| crystal | system | method | remark | quadrupole coupling C_Q of ⁶⁷Zn [MHz] |
|---|---|---|---|---|
| amorphous InGaZnO4 (cooled at 3 K/ps) | Zn atom (bonded to 4 O; 3.87 Å from the defect) at an O vacancy (charge 0; the missing O was bonded to 1 Ga and 3 Zn; nearest metals Ga at 1.6 Å, Zn at 1.8 Å, Zn at 1.8 Å, Zn at 3.1 Å and Ga at 3.4 Å) | HSE06 on r²SCAN geometries | such values missed their lab check; a learned potential made the glass | 10.9 |